First-principles data

- Ga₂Al₂TeSe₅ in P1, no. 1: PET-MAD-S 1.6+D3(BJ) (machine-learned potential) V/N 26.1 Å3/atom
- Pt₂NiZn in Cmmm, no. 65: vdW-DF2 V/N 15.3 Å3/atom
- V₃Mo₃Al₂C₄ in P3m1, no. 156, constrained to the Ta₃Mo₃Al₂C₄ lattice: MS1 DOS within ~0.4 eV of EF 0.697 states/eV per atom
- Al6N5P in P31m, +2.4% biaxial strain in the (0001) plane, other dimensions held: DD-PBE0 theoretical energy gap 4.20 eV
- HfPtO₄ in I4₁md, no. 109: SevenNet-l3i5+D3(BJ) (machine-learned potential) Voigt–Reuss–Hill shear modulus 65.23 GPa, isotropic Young's modulus in the Voigt–Reuss–Hill (VRH) scheme 178.6 GPa, elastic modulus C11 429.3 GPa, elastic modulus C12 29.79 GPa, elastic modulus C13 195.5 GPa, elastic modulus C33 372.7 GPa
- Ta₃NbN₄O₄ in P1, no. 1: DFT (LDA) (remark: doubtful: it includes the strain energy of another functional's geometry) formation energy from the elements -2.31 eV per atom
- ScZrGe in P4/nmm, no. 129: DFT-HSE06 V/N 20.9 Å3/atom
- AuIn₅S₄Se₄ in P-42m, no. 111: DFT-r2SCAN V/N 27.3 Å3/atom